DFT results

Crystal & Space group & System & Functional & Remark & Result \\
\hline
ZrNiSi & P4/nmm, no. 129 & (001)-oriented surface, 19.0-Å-thick slab & r²SCAN+rVV10 & - & density of states within about 0.2 eV of the Fermi level 0.525 states/eV per atom \\
SrPtZn & P-6m2, no. 187 & (11-20)-oriented surface, 8.6-Å-thick slab & r²SCAN+rVV10 & doubtful & density of states within about 0.2 eV of the Fermi level 0.423 states/eV per atom \\
Ti3In & - & (001) film, about 10 Å thick ({10-10} on the underlying hexagonal axes), with Al for the outermost In & r2SCAN & - & density of states within about 0.2 eV of the Fermi level 1.034 states/eV per atom \\
Ba$_2$IrPdIn$_4$ & Amm2, no. 38 & (010)-oriented surface, 11.3-Å-thick slab & LDA & - & density of states within about 0.2 eV of the Fermi level 0.605 states/eV per atom \\
Ni$_6$Ge$_2$Si & P-62m, no. 189 & (10-10)-oriented surface, 11.1-Å-thick slab & HSE12s & - & density of states within about 0.2 eV of the Fermi level 0.285 states/eV per atom \\
YScAs & P4/nmm & (101) surface, 10.8 Å film & HISS & - & density of states within about 0.2 eV of the Fermi level 0.668 states/eV per atom \\
CaCo$_2$Si$_2$ & - & film with its surfaces parallel to the (100) planes, ~10 Å thick, outermost Co replaced by Pd & MS0 & - & density of states within about 0.2 eV of the Fermi level 0.524 states/eV per atom \\
PdTe$_5$ & P2/m, no. 10 & (100)-oriented surface, 10.2-Å-thick slab & r²SCAN+SOC & - & density of states within about 0.2 eV of the Fermi level 0.524 states/eV per atom \\
LaPdSn$_2$ & Cmcm, no. 63 & (001)-oriented surface, 6.9-Å-thick slab & optB88-vdW & - & density of states within about 0.2 eV of the Fermi level 0.899 states/eV per atom \\
Co$_6$Cu & C2/m, no. 12 & (001)-oriented surface, 7.3-Å-thick slab & HSE06 & - & density of states within about 0.2 eV of the Fermi level 0.231 states/eV per atom; spin polarisation near the Fermi level 2.02 %; largest spin moment on one atom 2.189 μB \\
rock-salt tin monoarsenide & - & - & r2SCAN & - & density of states within about 0.2 eV of the Fermi level 0.312 states/eV per atom; mean Fermi velocity 15.01 10⁵ m/s \\
Mn8N & - & (111) film, about 8 Å thick & HSE06 & - & density of states within about 0.2 eV of the Fermi level 0.234 states/eV per atom; spin polarisation near the Fermi level -8.81 %; largest spin moment on one atom 3.985 μB \\
L10 CoNi & - & (110)-oriented surface, 3.4-Å-thick slab & rMGGAC & - & density of states within about 0.2 eV of the Fermi level 1.084 states/eV per atom; spin polarisation near the Fermi level -78.37 %; largest spin moment on one atom 2.096 μB \\
Au$_2$Sn$_3$ & R-3c, no. 167 & - & HSE06 & - & density of states within about 0.2 eV of the Fermi level 0.368 states/eV per atom \\
Mg$_3$In$_2$Ga & Cmmm, no. 65 & (010)-oriented surface, 20.4-Å-thick slab & PBEsol & - & density of states within about 0.2 eV of the Fermi level 0.458 states/eV per atom \\
Mg$_2$Y$_3$Sc & P4/mmm, no. 123 & (101)-oriented surface, 13.9-Å-thick slab & PBEsol & - & density of states within about 0.2 eV of the Fermi level 1.530 states/eV per atom \\